Computed values

Q: What does ωB97M-V/SMD//B3LYP-D4 give for the aqueous oxidation of the Si-Si bond of SiH2(SiH3)-SiH3 (a cluster model of silicon) by H2O2 with H3O⁺ (3 additional explicit water molecules, 1 M preassociated etchant, single-step oxidation) (remark: this method missed its lab check; probably too high, as this functional overestimates saddles with a long O-O bond)?
A: The electronic energy of the transition state relative to the separated reactants (2 Si-O bonds form, Si-Si breaks, O-O breaks and 2 H transfers) is 97.4 kJ/mol.

Q: What does transition-state theory on optB88-vdW//r²SCAN+rVV10 give for tricarbonyl(2,3-dimethylbutadiene)ruthenium adsorbed on a full inhibitor layer of acetylacetone (enol) (bound by Hacac → C5H7O2* + ½ H2; 2.7 per nm²), less one molecule per cell, on bare Cu(111) (1.48 nm² cell) (remark: not checked against measurements; the inhibitors move aside, over an unknown barrier; with estimated vibrations)?
A: The Arrhenius activation energy of molecular desorption at 250 °C is 1.03 eV, the decadic logarithm of the molecular desorption rate constant in s⁻¹ at 150 °C is 6.1, the decadic logarithm of the molecular desorption rate constant in s⁻¹ at 250 °C is 8.5 and the decadic logarithm of the molecular desorption rate constant in s⁻¹ at 350 °C is 10.1.

Q: What does r²SCAN give for an O atom (bonded to 1 Ga and 2 Zn; 3.28 Å from the defect) at an O vacancy holding two H (charge 0; as two H on metals; the missing O was bonded to 2 Ga and 1 Zn; nearest metals Ga at 1.8 Å, Zn at 2.0 Å, Zn at 2.5 Å, Zn at 2.6 Å and Zn at 3.5 Å) in amorphous Ga-Zn-O with Ga:Zn = 1:2 (remark: not checked against measurements; a learned potential made the glass; includes a lasting rearrangement of the glass; with the core hole its sign may differ)?
A: The O 1s binding energy shift without final-state effects, relative to the O average in the defect-free film is -0.27 eV and the initial-state O 1s core-level shift (CLS) from the same atom's binding energy in the pristine structure is -0.09 eV.

Task: estimate the GGA-PBEsol result for the Cu-decorated Σ5 (210)[001] symmetric tilt grain boundary in bcc Mo (areal solute density 1.13 atoms/nm²) (remark: the same calculation in r2SCAN missed its lab check).
Answer: segregation energy at the most favorable segregation site, referenced to the lowest-energy bulk Mo site (negative means segregation is favorable) -0.99 eV

Task: estimate the ωB97M-V//ωB97X-D3(BJ) result for the gas-phase dissociative ionization e⁻ + MoO2MeCl → MoO2Cl⁺ + CH3 + 2 e⁻ (remark: not checked against measurements).
Answer: thermochemical threshold at 0 K 12.36 eV

Task: estimate the ωB97M-V/SMD//B3LYP-D4 result for the transition state in the aqueous cleavage of the Si-H bond of SiH(SiH3)2-H (a cluster model of silicon) by HF with HCl (3 further explicit waters, etchant at 1 mol/L, its parts already together, direct path with no adduct; at this point: Si-F forms, Si-H breaks and 3 H transfers).
Answer: bond order (Wiberg) of the Si–H linkage to the departing fragment 0.43, IAO partial charge of the central Si 0.51 e, IAO partial charge of the leaving hydrogen atom -0.26 e and WBI of the forming Si–F bond 0.36

Q: What does LC-ωPBE-D3(BJ)/SMD//B3LYP-D4 with no outer waters give for the aqueous equilibrium [Ga(H2O)6]³⁺ + C3H10N2 ⇌ [Ga(C3H10N2)(H2O)4]³⁺ + 2 H2O (ligand, in any protonation state: 1,3-diaminopropane) (remark: the same calculation in ωB97M-V/SMD missed its lab check; the method's mean absolute error on like measurements is 8.8 log units)?
A: The log10 of the stability constant at 25 °C is 20.3.

Task: estimate the GGA-PBEsol result for HfO2:Ba (Pca2₁, 6.25% cation-site substitution, 3.12% of O sites vacant for charge balance) (one Hf30Ba2O62 quasi-random supercell as a single-domain (001) film, equibiaxial strain of 0%, Voigt axes set with 1 on the long axis and 3 on the polarization vector counted from the fluorite structure) (remark: not checked against measurements).
Answer: elastic stiffness coefficient c44 (Voigt notation) 85 GPa, elastic stiffness coefficient c55 (Voigt notation) 77 GPa and elastic stiffness coefficient c66 (Voigt notation) 104 GPa

Task: estimate the harmonic transition-state theory on r²SCAN+rVV10//rev-vdW-DF2 result for the dissociation of adsorbed Zn(C2H5)Cl into adsorbed Zn(C2H5) and Cl on Co(0001) (remark: the same calculation in rev-vdW-DF2 missed its lab check on barriers; no saddle, as the path falls straight to the products; a reactant or product has no intact minimum).
Answer: base-10 logarithm of the per-site reverse rate constant in s⁻¹ at 300 °C and unit coverages 9.1

Task: estimate the ωB97M-V without VV10//ωB97X-D3(BJ) result for gaseous RhH(PF3) (name: hydrido(trifluorophosphine)rhodium).
Answer: total dipole moment 3.50 D

Q: What does GGA-PBEsol give for the band of the Si-O stretch of OH bonded to Si (the 2nd highest in wavenumber of 3 such; one mode per cell) at the reacting site after the step O-SiHCl2* + H2O → O-SiHCl(OH)* + HCl (earlier: SiHCl3 binds at O-H and loses Cl as HCl) on amorphous SiO2 surface with 4.1 OH groups per nm² (simulation cell of 1.5 nm²) (remark: such values missed their lab check in r2SCAN+rVV10; one small patch, and a learned potential made the glass; the product may have lower forms)?
A: The wave number (harmonic) is 979 1/cm.

Task: estimate the r²SCAN result for an O atom (bonded to 1 In and 2 Zn; 3.76 Å from the defect) at an O vacancy (charge +2; the missing O was bonded to 2 In, 1 Ga and 1 Zn; nearest metals Zn at 2.0 Å, In at 2.4 Å, Ga at 2.6 Å, In at 2.8 Å and Zn at 3.2 Å) in amorphous InGaZnO4 quenched at 3 K/ps (remark: such values missed their lab check; a learned potential made the glass).
Answer: NQCC C_Q for ¹⁷O 4.20 MHz and asymmetry parameter η of the electric field gradient tensor 0.33